DFT results

Within r2SCAN+rVV10, RhTe₂ [C2/m] is found to have a D_calc of 8.36 g cm⁻³, an E_hull (compound itself excluded from the hull) of -44 meV/atom, a crystal binding energy relative to isolated atoms of 4.09 eV/atom and a density of states at the Fermi level of 0.19 per eV per atom. Measurements on RhTe2 (pyrite, Pa-3) find a density of 8.84 g/cm³ (polycrystal).

MgGa₂SnN₄ [Pc] was studied in HSE06, where its net spin moment equals 0.00 μB per atom.